Simulation summary

[HSE06] aluminum antimonide (AlSb) in F4̄3m, Si(Sb), net charge -1 e: onsite force constant Φii of the silicon atom along any direction = 10.8 eV/Å²